Calculated properties

MnFe<sub>2</sub>CoNi<sub>2</sub>(001) surface [P2/m], 6.1 Å film; WC; E<sub>vac</sub> − E<sub>F</sub>: 4.75 eV
KF [Fm-3m], (001) surface, 13.5 Å film; PBE0@PBE; theoretical band gap: 7.78 eV [lab value: bulk KF (NaCl structure, Fm-3m): band gap = 11.0 eV (approximate value)]
Mg<sub>2</sub>GeSiO<sub>6</sub> [R3], Al-for-Si substitution, 1 in 4; PBE; theoretical max. energy gap near E<sub>F</sub>: 4.317 eV; theoretical energy of the lowest unoccupied state relative to the highest occupied state: 0.000 eV
SbNbO<sub>4</sub> [Pna2<sub>1</sub>], Sn-for-Sb substitution, 12.5% Sn; PBEsol; theoretical max. energy gap near E<sub>F</sub>: 1.409 eV; theoretical energy of the lowest unoccupied state relative to the highest occupied state: 0.255 eV [lab value: undoped SbNbO4 (Pna21): band gap = 3.1 eV (powder)]
AlIn3Ga4O12 [P-3m1]; MACE-MPA-0 (machine-learned potential); incompressibility: 165 GPa
wurtzite AlN [P6<sub>3</sub>mc], In-for-Al substitution, 1 in 24; PBE; unit-cell parameter a: 3.146 Å; length of lattice vector c: 5.052 Å; ⟨d<sub>NN</sub>⟩ (dopant site, 4-fold coordination): 2.121 Å; per-atom volume change ΔV/V<sub>0</sub>: 1.819 %
CoAl2 [P-3m1], (11-20) surface, 6.9 Å film; PBEsol; E<sub>vac</sub> − E<sub>F</sub>: 4.16 eV
NbMoN<sub>2</sub> [P3m1], neutral missing Mo atom (site 2 of 2), 32-atom cell; PBE; electronic DOS in a window of about ±0.4 eV centered on the Fermi energy: 0.356 states/eV per atom
FeMoSi<sub>2</sub> [P2<sub>1</sub>]; PBEsol; electronic DOS in a window of about ±0.2 eV centered on the Fermi energy: 0.780 states/eV per atom; spin polarization near the Fermi level: 3.55 %; maximum atom-resolved spin moment: 0.268 μB
Zn<sub>2</sub>SSe [P-4m2], neutral missing Zn atom, under -0.8% of biaxial strain in the (001) plane, 32-atom cell, from the pure elements; MACE-MPA-0 (machine-learned potential); formation energy: 2.62 eV
1T-VTe2 [P-3m1], sheet, 2 layers; PBE+D3(BJ); magnetic moment: 0.21 Bohr magnetons per atom
CdI2 [R3m], sheet, 2 layers; LDA; E<sub>vac</sub> − E<sub>CBM</sub>: 4.33 eV